DFT results

SnO2 (P42/mnm) with a substitutional lead concentration of 1.1×10²¹ cm⁻³ (4.17% of the tin positions), neutral dopants arranged periodically, fixed undoped r2SCAN cell, without spin-orbit interaction by TASK on r2SCAN geometries (remark: not checked against measurements) → dopant-induced VB edge shift (host-core reference) -0.012 eV, fraction of spectral weight preserved at the valence band edge 99 %, Pb contribution to the valence band maximum 0.0 %, energy shift of the bottom of the conduction band on doping, with the cores of the host atoms lined up -0.198 eV, fraction of spectral weight preserved at the conduction band edge 93 %, percentage contribution of lead to the conduction band minimum (CBM) 11 %